Computed values

When cadmium(101̄0) (P6₃/mmc) on boron arsenide (110) (F4̄3m) is calculated with r2SCAN+rVV10, the shortest distance across is 2.30 Å and the interface dipole is -1.21 eV. We ran r2SCAN+rVV10 on Fm-3m Au(111) on P42/nmc ZrO2(001) and found that its shortest distance across is 2.41 Å and its interface dipole is 0.560 eV. When P-3m1 PtSe2(0001) on Fm-3m Li2Te(111) is calculated with r2SCAN+rVV10, the shortest distance across is 2.67 Å and the interface dipole is 0.678 eV. When P63/mmc Nb2AlC(10-10) on R-3m BaGeF6(11-20) is calculated with r2SCAN+rVV10, the shortest distance across is 2.14 Å and the interface dipole is 0.799 eV. We ran r2SCAN+rVV10 on palladium(111) (Fm3̄m) on alumina(0001) (R3̄c) and found that its shortest distance across is 2.47 Å and its interface dipole is 0.642 eV. When ruthenium(101̄1) (P6₃/mmc) on alumina(112̄3) (R3̄c), lattice match 2 is calculated with r2SCAN+rVV10, the shortest distance across is 2.13 Å and the interface dipole is 1.23 eV. We ran r2SCAN+rVV10 on platinum(100) (Fm3̄m) on silicon nitride (101̄0) (P6₃/m), lattice match 3 and found that its shortest distance across is 2.04 Å and its interface dipole is -0.403 eV. We ran r2SCAN+rVV10 on praseodymium aluminate (011̄2) (R3̄c) on Bi₂TeO₆(010) (Cmce) and found that its shortest distance across is 2.12 Å. When calcium(100) (Fm3̄m) on Cu₂HgGeS₄(001) (I4̄2m) is calculated with r2SCAN+rVV10, the shortest distance across is 2.71 Å and the interface dipole is -1.59 eV. When P63/mmc AuSn(0001) on F-43m BeS(110) is calculated with r2SCAN+rVV10, the shortest distance across is 2.35 Å and the interface dipole is -0.713 eV. We ran r2SCAN+rVV10 on V₃B₄(001) (Immm) on strontium titanate (100) (Pm3̄m) and found that its shortest distance across is 1.87 Å and its interface dipole is -0.177 eV. When titanium(101̄1) (P6₃/mmc) on AlGaN₂(010) (Pmc2₁) [wurtzite (10-10)] is calculated with r2SCAN+rVV10, the shortest distance across is 1.89 Å and the interface dipole is -0.513 eV. We ran r2SCAN+rVV10 on hafnium monosilicide (001) (Pnma) on yttrium sulfide (101̄) (P2₁/m) and found that its shortest distance across is 2.42 Å and its interface dipole is 0.108 eV. When ruthenium(101̄1) (P6₃/mmc) on 4H silicon carbide (112̄0) is calculated with r2SCAN+rVV10, the shortest distance across is 2.05 Å and the interface dipole is 0.215 eV. When aluminum(100) (Fm3̄m) on manganese aluminum (001) (P4/mmm) is calculated with r2SCAN+rVV10, the shortest distance across is 2.64 Å. When yttrium disilicide (101̄1) (P6/mmm) on InGaN₂(100) (Pmc2₁) [wurtzite (11-20)], lattice match 2 is calculated with r2SCAN+rVV10, the shortest distance across is 1.76 Å and the interface dipole is 0.216 eV. When indium(001) (I4/mmm) on AsS₂(100) (P2₁) is calculated with r2SCAN+rVV10, the shortest distance across is 2.59 Å and the interface dipole is -0.329 eV. When holmium monotelluride (100) (Fm3̄m) on magnesium oxide (100) (Fm3̄m) is calculated with r2SCAN+rVV10, the shortest distance across is 3.51 Å and the interface dipole is -0.0294 eV. When chromium(100) (Im3̄m) on barium zirconate (100) (Pm3̄m) is calculated with r2SCAN+rVV10, the shortest distance across is 2.04 Å and the interface dipole is 1.61 eV. We ran r2SCAN+rVV10 on copper monotelluride (001) (Pmmn) on AlGaAs₂(100) (P4̄m2) [zincblende (110)] and found that its shortest distance across is 3.69 Å and its interface dipole is -0.246 eV. We ran r2SCAN+rVV10 on P63/mmc MoTe2(0001) on Fd-3m C(100) and found that its shortest distance across is 2.33 Å. We ran r2SCAN+rVV10 on PrMg₂(100) (Fd3̄m) on Ga₂AsP(001) (P4̄m2) [zincblende (100)] and found that its shortest distance across is 2.61 Å and its interface dipole is -1.14 eV. We ran r2SCAN+rVV10 on Y₃Ge₄(001) (Cmcm) on aluminum nitride (101̄0) (P6₃mc), lattice match 2 and found that its shortest distance across is 1.98 Å and its interface dipole is 0.296 eV. When molybdenum disilicide (001) (I4/mmm) on hafnium oxide (101̄) (P2₁/c) is calculated with r2SCAN+rVV10, the shortest distance across is 1.65 Å and the interface dipole is 0.984 eV.